Computed values

| Crystal | Case | Theory | Remark | Transition level ε(0/-) measured down from the CBM [eV] | Transition level ε(-/2-) measured down from the CBM [eV] | Acceptor ionization energy (0/-) [eV] | Transition level ε(-/2-) measured from the VBM [eV] |
|---|---|---|---|---|---|---|---|
| interstitial O in amorphous InGaZnO4 of low density (5.24 g/cm³) | at a site where it rests at charge 0 as a peroxide ion, with O bonded to Zn at 2.11 Å, In at 2.21 Å, and O bonded to Ga at 1.90 Å, In at 2.25 Å | r2SCAN meta-GGA | a learned potential made the glass; not checked against measurements, and a related check on crystals missed; a single hole may be bound too weakly; one site in one model | 0.78 | 0.92 | 0.46 | 0.33 |